Computed values

We ran r²SCAN on AgIrY$_{4}$ (F$\bar{4}$3m) and found that its abs. cross section per particle volume (small sphere in water, 400–700 nm) is 16 μm²/μm³ and its abs. cross section per particle volume (small sphere in water, 700–1350 nm) is 5.4 μm²/μm³. When C$_{16}$H$_{16}$NOP (P2$_{1}$) is calculated with r²SCAN+rVV10, the electron effective mass m$_{e}$* along the b direction is 12 m0 and the electron mass 2° off the a-axis is 12 m0. We ran r²SCAN on InZr$_{3}$ (I4/mmm) and found that its real dielectric function ε$_{1}$(633 nm) is 2.8 and its imaginary part of the dielectric function at 633 nm is 23. We ran r²SCAN on Nb$_{3}$Ta$_{2}$Zr (P4/mmm) and found that its abs. cross section per particle volume (small sphere in water, 400–700 nm) is 17 μm²/μm³ and its abs. cross section per particle volume (small sphere in water, 700–1350 nm) is 3.7 μm²/μm³.